- Ru(0001)-p(2×2)-O (θ = 1/4, hcp sites), surface Ru atom (bonded to O and 9 Ru, and to C of the adsorbate; 1.1 Å below the adsorbate-free surface's top heavy atom) beside intact adsorbed COS, adsorption density 0.99 nm⁻²: r2SCAN ΔSCF on r2SCAN+rVV10 geometries (remark: its lab check passed, but had no case like this; partly dissociated, with a bond stretched by over 18%; at best metastable, as a reacted form is lower) Ru 3d5/2 binding energy (referenced to the Fermi level, calibrated to one measured line) 280.06 eV, Ru 3d5/2 BE shift from the substrate signal 0.07 eV, initial-state component of the Ru 3d5/2 binding energy shift with respect to the substrate line 0.09 eV, core-hole screening contribution to the Ru 3d5/2 BE shift relative to the substrate signal -0.02 eV